Compound, Space group, Method, Ionisation energy of a free-standing layer [eV], Vacuum level difference across the freestanding monolayer [eV], Computed Eg(monolayer) − Eg(bulk) [eV], Total magnetic moment per area of an isolated single layer [μB per nm²], E_exfol [meV/Å²]
Li4H3, P-3m1, rev-vdW-DF2, 4.29, 0.00, 0.00, 0, 116.2
Ta2Te, P4/nmm, r2SCAN+D4, 3.73, 0.00, 0.00, 0, 24.9